First-principles data

Crystal	Case	Theory	⟨d(B–Ge)⟩ (defect B, 4 neighbors, 64-site cell, 1 k-point) [Å]
zincblende Si0.5Ge0.5	B-for-Si substitution next to a Sb-for-Si substitution, ordered alloy, q = 0, point group Cs	HSE06 at r²SCAN's lattice	2.139